First-principles data

BeSe (beryllium selenide) [P4/nmm], neutral Be vacancy, 64-atom cell, Se-rich; PBEsol+D3(BJ) (remark: doubtful: it includes the strain energy of another functional's geometry); energy of formation: 1.87 eV
PtZr2HfTe8 [P3m1], neutral Te vacancy (site 3 of 8), 36-atom cell, from the pure elements; optB88-vdW (remark: doubtful: it includes the strain energy of another functional's geometry); energy of formation: 2.80 eV
Pd3ZrGe3Si [Pm], neutral Zr vacancy, 32-atom cell, from the pure elements; DFT-PBEsol; energy of formation: 2.18 eV
Mo6Nb5Ti [Immm], neutral Nb antisite on the Mo site (next to 6 Nb and 2 Ti), 24-atom cell, from the pure elements; PET-OMAD-S (machine-learned potential); energy of formation: 0.25 eV
ScRu3Sn2 [P-3m1], neutral Sn vacancy (site 2 of 3), 36-atom cell, from the pure elements; PET-MAD-S 1.6 (machine-learned potential); energy of formation: 3.38 eV
TiZrSr2O6 [C2/m], neutral Sr vacancy, 30-atom cell, from the pure elements; SevenNet-l3i5+D3(BJ) (machine-learned potential); energy of formation: 8.81 eV
Cu5Ge [R32], neutral N in an interstitial position, 24-atom cell, Cu-rich; DFT (LDA) (remark: doubtful: it includes the strain energy of another functional's geometry); energy of formation: 1.16 eV
NiRh2YSi2 [Imma], neutral Rh antisite on the Si site, 36-atom cell, from the pure elements; PET-OMAD-S (machine-learned potential); energy of formation: 2.05 eV
Al3B2P3As2 [R3m], neutral As antisite on the Al site (next to 3 As and 1 P), 70-atom cell, from the pure elements; DFT (LDA) (remark: doubtful: it includes the strain energy of another functional's geometry); energy of formation: 2.15 eV
AlPtIr2Mo12 [Pmm2], neutral Mo vacancy (next to 2 Ir, 10 Mo and 2 Pt), 32-atom cell, from the pure elements; DFT-PBEsol; energy of formation: 2.40 eV
Al2CuMo [P4/mmm], neutral Cu vacancy, 32-atom cell, from the pure elements; DFT-r2SCAN; energy of formation: 1.40 eV
Nb3TiZr2N6 [P3m1], neutral Zr vacancy (site 1 of 2), 48-atom cell, from the pure elements; DFT-HSE06 (remark: doubtful: it includes the strain energy of another functional's geometry); energy of formation: 3.38 eV
VTi2Hf3N6 [P3m1], neutral N vacancy (site 4 of 6), 48-atom cell, from the pure elements; DFT-HSE06 (remark: doubtful: it includes the strain energy of another functional's geometry); energy of formation: -0.07 eV
Co3Ru3WTi [P4mm], neutral Ti antisite on the Co site (next to 6 Co, 2 Ru, 2 Ti and 2 W), 32-atom cell, from the pure elements; DFT-PBEsol; energy of formation: 0.06 eV
Hf4GaSnN2 [P-6m2], neutral Hf-on-Ga antisite, 32-atom cell, from the pure elements; DFT-r2SCAN (remark: doubtful); energy of formation: 1.48 eV
Hg7SeTe6 [Cm], neutral Te vacancy (site 1 of 6), 42-atom cell, from the pure elements; vdW-DF3-opt2 (remark: doubtful: it includes the strain energy of another functional's geometry); energy of formation: 1.35 eV